First-principles data

At the DFT (r2SCAN) level, BiAu7Cr (Pm) shows a theoretical band-gap energy of 0.00 eV.